Simulation summary

At the GFN1-xTB (tight binding) level, Ge-III shows an energy relative to the P63/mmc structure of 155.2 meV/atom.

According to PBE+D3(BJ), γ-CuBr (initial structure: I$\bar{4}$m2) has an energy relative to the P63/mmc structure of -31.58 meV/atom.

According to PET-OMAD-S (machine-learned potential), BN in Fmm2, orthorhombic (remark: doubtful: it includes the strain energy of another functional's geometry) has an energy relative to the P63/mmc structure of -4.76 meV/atom.

At the PBE+D3(BJ) level, 6H-GeC (initial structure: P63mc) shows an energy relative to the P63/mmc structure of -511.6 meV/atom.

At the TPSS level, HfN in P63mc (remark: doubtful: it includes the strain energy of another functional's geometry) shows an energy relative to the P63/mmc structure of 481.2 meV/atom.

According to MACE-MPA-0 (machine-learned potential), hcp Sn (hexagonal close-packed starting structure) has an energy relative to the P63/mmc structure of 74.59 meV/atom.